Computed values

[hybrid DFT (HSE06)] Na_i near the a-Al2O3/a-InGaZn4O7 interface, 1.4 Å into the amorphous Al2O3 from interface 1, bonded to 6 O at charge +1 (remark: one site in one model): net spin polarization N↑ − N↓ in charge state +1 = 0.00 Bohr magnetons, nearest-neighbor distance of the Na atom, to O, charge state +1 = 2.047 Å, IAO atomic charge of Na for the defect in charge state +1 = 0.84 e
[hybrid DFT (HSE06)] In_Hf point defect close to the interface of amorphous HfO2 on amorphous InGa3Zn2O8, d = 5.7 Å from interface 1 into a-HfO2, local coordination 7 × O (remark: one site in one model): net spin polarization N↑ − N↓ in charge state -1 = 0.00 Bohr magnetons, nearest-neighbor distance of the In atom, to O, charge state -1 = 2.102 Å, IAO atomic charge of In for the defect in charge state -1 = 1.21 e
[hybrid DFT (HSE06)] Pd interstitial within a freestanding 2H-MoSe2 monolayer (remark: the same atoms are lower as another defect; the spin is unsure; may be a broken-symmetry spin state; such sites, shapes and spins missed their lab check): total spin moment, charge state -2 = 0.0 Bohr magnetons
[hybrid DFT (HSE06)] In on Hf's site near the interface of amorphous HfO2 on amorphous InGaZnO4, 2.1 Å into the amorphous HfO2 from interface 1, at a site bonded to 7 O (remark: one site in one model): net spin polarization N↑ − N↓ in charge state -1 = 0.00 Bohr magnetons, nearest-neighbor distance of the In atom, to O, charge state -1 = 2.064 Å, IAO atomic charge of In for the defect in charge state -1 = 1.15 e
[hybrid DFT (HSE06)] Si vacancy with added 2 H near the interface of nitrided SiO2 on 4H-SiC(11-20), 2.2 Å on the 4H-SiC side of interface 1 (remark: one site in one model; a broken-symmetry spin state): net spin polarization N↑ − N↓ in charge state 0 = 0.00 Bohr magnetons, largest atomic Hirshfeld spin population, on C, charge state 0 = 0.57 Bohr magnetons
[hybrid DFT (HSE06)] an In dangling bond (backed by two P and one O) with Si in place of the In near the interface of Al2O3 on In-terminated InP(001), 0.3 Å into the InP from interface 2, the lower cation-terminated (001) face of InP against Al2O3 (remark: one site in one model): net spin polarization N↑ − N↓ in charge state -1 = 1 Bohr magnetons, nearest-neighbor distance of the Si atom, to P, charge state -1 = 2.327 Å, IAO atomic charge of Si for the defect in charge state -1 = 0.09 e, largest atomic Hirshfeld spin population, on Si, charge state -1 = 0.54 Bohr magnetons
[hybrid DFT (HSE06)] interstitial O near the interface of amorphous Al2O3 on amorphous SiO2, 2.0 Å into the amorphous Al2O3 from interface 1, bonded to 1 Al + 1 O at charge +1, bonded to 3 Al at charge -2 (remark: one site in one model; its depth differs with its charge): net spin polarization N↑ − N↓ in charge state -2 = 0.00 Bohr magnetons, nearest-neighbor distance of the O atom, to Al, charge state -2 = 1.843 Å, IAO atomic charge of O for the defect in charge state -2 = -0.90 e
[hybrid DFT (HSE06)] Ge vacancy near the SiO2/Ge(001) interface, 0.8 Å into the Ge from interface 1, at a site bonded to 2 Ge + 2 O (remark: one site in one model; the carrier is trapped on other atoms nearby): net spin polarization N↑ − N↓ in charge state -1 = 1 Bohr magnetons, d_min(O-Ge) across the vacancy, q = -1 = 1.79 Å, largest atomic Hirshfeld spin population, on Ge, charge state -1 = 0.45 Bohr magnetons
[hybrid DFT (HSE06)] N vacancy with added F near the interface of SiO2 on the polar faces of GaN, 3.9 Å from the SiO2/Ga-face GaN(0001) interface (interface 1), on the GaN side (remark: one site in one model): net spin polarization N↑ − N↓ in charge state +2 = 0.00 Bohr magnetons, nearest-neighbor distance of the F atom, to Ga, charge state +2 = 2.150 Å, IAO atomic charge of F for the defect in charge state +2 = -0.45 e
[hybrid DFT (HSE06)] Ga vacancy with added H near the interface of Si3N4 on the polar faces of Al0.25Ga0.75N, Al0.25Ga0.75N side of interface 1 with Si3N4 (Al0.25Ga0.75N(0001), metal polarity), distance 3.2 Å (remark: one site in one model): net spin polarization N↑ − N↓ in charge state -1 = 1 Bohr magnetons, nearest-neighbor distance of the H atom, to N, charge state -1 = 1.027 Å, IAO atomic charge of H for the defect in charge state -1 = 0.32 e, largest atomic Hirshfeld spin population, on N, charge state -1 = 0.76 Bohr magnetons
[hybrid DFT (HSE06)] C on O's site with added H near the interface of amorphous Al2O3 on β-Ga2O3(-201), 0.8 Å deep, β-Ga2O3 side of interface 1 (remark: one site in one model; the passivant doesn't stay bonded at the defect): net spin polarization N↑ − N↓ in charge state +3 = 0.00 Bohr magnetons
[hybrid DFT (HSE06)] O_i at the a-SiO2/a-InGaZnO4 interface (model no. 2), 5.2 Å inside a-InGaZnO4 from interface 2, coordinated by 1 O (q = +2) or by 1 Si and 2 Zn (q = -2) (remark: one site in one model; its depth differs with its charge): net spin polarization N↑ − N↓ in charge state -2 = 0.00 Bohr magnetons, nearest-neighbor distance of the O atom, to Si, charge state -2 = 1.613 Å, IAO atomic charge of O for the defect in charge state -2 = -1.14 e
[hybrid DFT (HSE06)] O vacancy near the interface of SiO2 on strain-relaxed Si0.5Ge0.5(001), d = 0.0 Å from interface 1 into a-SiO2, local coordination 2 × Si (remark: one site in one model): net spin polarization N↑ − N↓ in charge state -2 = 0.00 Bohr magnetons, minimum silicon–silicon separation across the vacancy in the -2 charge state = 3.76 Å
[hybrid DFT (HSE06)] O vacancy with added H near the amorphous La2O3/amorphous SiO2 interface, within non-crystalline La2O3, 0.5 Å from interface no. 1 (remark: one site in one model; the passivant doesn't stay bonded at the defect): net spin polarization N↑ − N↓ in charge state +3 = 0.00 Bohr magnetons, nearest-neighbor distance of the H atom, to O, charge state +3 = 0.964 Å, IAO atomic charge of H for the defect in charge state +3 = 0.37 e
[hybrid DFT (HSE06)] oxygen vacancy near the Si2N2O/Si(001) interface, d = 4.5 Å from interface 1 into a-Si2N2O, local coordination 2 × Si (remark: one site in one model): net spin polarization N↑ − N↓ in charge state 0 = 0.00 Bohr magnetons, minimum silicon–silicon separation across the vacancy in the 0 charge state = 2.38 Å
[hybrid DFT (HSE06)] Ga dangling bond (backed by two As and one O) with Si in place of the Ga near the interface of Al2O3 on Ga-terminated GaAs(001), interface 2: GaAs(001)/Al2O3, lower GaAs face, cation termination, 0.5 Å into GaAs (remark: one site in one model): net spin polarization N↑ − N↓ in charge state +1 = 1 Bohr magnetons, nearest-neighbor distance of the Si atom, to O, charge state +1 = 1.659 Å, IAO atomic charge of Si for the defect in charge state +1 = 0.67 e, largest atomic Hirshfeld spin population, on Si, charge state +1 = 0.51 Bohr magnetons
[hybrid DFT (HSE06)] O_i near the a-HfO2/a-In2O3 interface, 1.4 Å from interface 1 in a-In2O3, coordinated by 2 In and 1 O in the +2 charge state and by 4 In in the -2 charge state (remark: one site in one model): net spin polarization N↑ − N↓ in charge state 0 = 0.00 Bohr magnetons, length of the shortest bond formed by the O atom, with O, in the 0 charge state = 1.451 Å, IAO atomic charge of O for the defect in charge state 0 = -0.45 e
[hybrid DFT (HSE06)] O vacancy with 2 N in place of 2 O beside it near the interface of Al2SiO5 on GaN(0001), Ga-face (0001) GaN/a-Al2SiO5 interface 1, 0.8 Å into the Al2SiO5 (remark: one site in one model; its depth differs with its charge): net spin polarization N↑ − N↓ in charge state +1 = 1 Bohr magnetons, largest atomic Hirshfeld spin population, on N, charge state +1 = 0.70 Bohr magnetons
[hybrid DFT (HSE06)] H interstitial in the interfacial region of amorphous SiO2 on the (010) surface of β-Ga2O3, amorphous SiO2 layer, 1.6 Å away from interface 2, bonded to 1 oxygen when the charge is +1 and to 1 gallium when it is -1 (remark: one site in one model; its depth differs with its charge): net spin polarization N↑ − N↓ in charge state -1 = 0.00 Bohr magnetons, nearest-neighbor distance of the H atom, to Ga, charge state -1 = 1.529 Å, IAO atomic charge of H for the defect in charge state -1 = -0.10 e
[hybrid DFT (HSE06)] interstitial C near the interface of amorphous HfO2 on amorphous InGaZn4O7, 1.1 Å into the amorphous InGaZn4O7 from interface 2, bonded to 3 O at charge +4, bonded to 1 In + 2 O at charge 0 (remark: one site in one model; its depth differs with its charge): net spin polarization N↑ − N↓ in charge state +2 = 0.00 Bohr magnetons, nearest-neighbor distance of the C atom, to O, charge state +2 = 1.244 Å, IAO atomic charge of C for the defect in charge state +2 = 0.11 e
[rev-vdW-DF2 on r2SCAN+rVV10 geometries] single Si atom on free-standing graphene, V6 vacancy (one missing hexagon), saddle-point configuration for penetration (remark: the top is no saddle, but the path's highest minimum; the spin state depends on the k-mesh): net spin moment = 0.00 Bohr magnetons, largest antiparallel atomic moment, magnitude in the PAW sphere = 0.52 Bohr magnetons, magnitude of the largest atomic moment in its PAW sphere = 0.52 Bohr magnetons
[hybrid DFT (HSE06)] interstitial oxygen near the interface between amorphous Al2O3 and bixbyite In2O3(001), 0.0 Å into the amorphous Al2O3 from interface 2, bonded to 2 Al + 1 O at charge +2, bonded to 4 In at charge -2 (remark: one site in one model; the defect moves or rebonds away from this site): net spin polarization N↑ − N↓ in charge state -2 = 0.00 Bohr magnetons, nearest-neighbor distance of the O atom, to In, charge state -2 = 2.139 Å, IAO atomic charge of O for the defect in charge state -2 = -0.81 e
[hybrid DFT (HSE06)] P_Si–H complex near the interface of HfO2/SiO2 on Si0.75Ge0.25(001) strained to Si, 2.1 Å into Si0.75Ge0.25 from interface 1 (top (001) face of Si0.75Ge0.25, in contact with SiO2) (remark: one site in one model): net spin polarization N↑ − N↓ in charge state 0 = 0.00 Bohr magnetons
[hybrid DFT (HSE06)] complex of one oxygen vacancy and 2 hydrogen atoms near the interface of HfO2 on Si(001), in amorphous HfO2, 1.1 Å from interface 1, where the upper (001) face of Si meets HfO2 (remark: one site in one model): net spin polarization N↑ − N↓ in charge state +2 = 0.00 Bohr magnetons
[hybrid DFT (HSE06)] gold ad-atom on a free-standing MoSi2N4 sheet one layer thick (remark: such sites, shapes and spins missed their lab check): total spin moment, charge state +1 = 0.0 Bohr magnetons, d(Au–N) to the nearest neighbour at q = +1 = 2.08 Å, vertical distance of Au above the outermost atomic plane, charge +1 = 2.13 Å, Q_B(Au) at q = +1 = 0.51 e, total spin moment, charge state 0 = 1 Bohr magnetons, d(Au–N) to the nearest neighbour at q = 0 = 2.60 Å
[hybrid DFT (HSE06)] O interstitial defect in the vicinity of the orthorhombic Hf0.5Zr0.5O2(100)/a-Al2O3 interface, site in a-Al2O3 at 2.4 Å from interface no. 1, coordinated by 4 Al in the 0 state and by 3 Al in the -2 state (remark: one site in one model): net spin polarization N↑ − N↓ in charge state 0 = 0.00 Bohr magnetons, nearest-neighbor distance of the O atom, to Al, charge state 0 = 1.859 Å, IAO atomic charge of O for the defect in charge state 0 = -0.89 e
[hybrid DFT (HSE06)] O vacancy with added F near the interface of orthorhombic Hf0.5Zr0.5O2(100) on amorphous SiO2, 1.8 Å from interface 2, on the orthorhombic Hf0.5Zr0.5O2 side (remark: one site in one model): net spin polarization N↑ − N↓ in charge state +1 = 0.00 Bohr magnetons, nearest-neighbor distance of the F atom, to Zr, charge state +1 = 2.125 Å, IAO atomic charge of F for the defect in charge state +1 = -0.49 e
[hybrid DFT (HSE06)] near-interface Ga dangling bond with three N back-bonds at Si3N4/GaN(1-100), in the GaN, 0.6 Å away from interface 1 (remark: one site in one model): net spin polarization N↑ − N↓ in charge state -1 = 0.00 Bohr magnetons, nearest-neighbor distance of the Ga atom, to N, charge state -1 = 2.084 Å, IAO atomic charge of Ga for the defect in charge state -1 = 0.36 e
[hybrid DFT (HSE06)] O vacancy with added N near the amorphous ZrO2/amorphous SiO2 interface, within non-crystalline ZrO2, 1.2 Å from interface no. 1 (remark: one site in one model; the defect moves or rebonds away from this site): net spin polarization N↑ − N↓ in charge state +5 = 0.00 Bohr magnetons, nearest-neighbor distance of the N atom, to O, charge state +5 = 1.225 Å, IAO atomic charge of N for the defect in charge state +5 = 0.32 e
[hybrid DFT (HSE06)] O vacancy near the interface in ZrO2/SiO2/Si(001), d = 3.7 Å on the amorphous ZrO2 side of interface 3 (second SiO2/ZrO2 interface), coordinated by 3 Zr (remark: one site in one model): net spin polarization N↑ − N↓ in charge state +1 = 1 Bohr magnetons, minimum zirconium–zirconium separation across the vacancy in the +1 charge state = 3.26 Å, largest atomic Hirshfeld spin population, on Zr, charge state +1 = 0.44 Bohr magnetons
[hybrid DFT (HSE06)] In_As near the HfO2/In-terminated InAs(001) interface, depth 8.2 Å into InAs from interface 1 (top cation-terminated InAs(001)/HfO2 interface), bonded to 4 In (remark: one site in one model): net spin polarization N↑ − N↓ in charge state 0 = 0.00 Bohr magnetons, length of the shortest bond formed by the In atom, with In, in the 0 charge state = 2.701 Å, IAO atomic charge of In for the defect in charge state 0 = -0.14 e
[r2SCAN+rVV10] one F atom on free-standing graphene with a divacancy rebuilt as three pentagons and three heptagons, at the transition state for passing through (remark: bonds of the sheet break open; the spin state depends on the k-mesh): net spin moment = 0.00 Bohr magnetons